## amorphous InGaZnO₄, O atom (bonded to 1 In and 2 Ga; 2.99 Å from the defect) at an O vacancy (charge +2; the missing O was bonded to 1 Ga and 3 Zn; nearest metals Zn at 2.1 Å, Zn at 2.6 Å, Zn at 2.7 Å, Ga at 2.9 Å and In at 3.5 Å)
LAK on r²SCAN geometries results
remark: such values missed their lab check; a learned potential made the glass
¹⁷O quadrupole coupling constant (C_Q): 5.55 MHz